Calculated properties

InGaZnO4:Al (R3m) at a doping concentration of 4.9×10²⁰ cm⁻³ (4% of Zn replaced), non-SOC calculation, crystal with distinct Ga and Zn layers, ordered array of charge-neutral dopants, undoped lattice constants from r2SCAN by DFT (r2SCAN) (remark: not checked against measurements) -> calculated intrinsic band gap of the host material 1.749 eV